crystal, space group, theory, average QTAIM charge of Ca [e], average QTAIM charge of Ge [e], average QTAIM charge of Si [e]
Ca5Ge5Si2, C2/m, DFT-r2SCAN, 1.36, -1.11, -0.64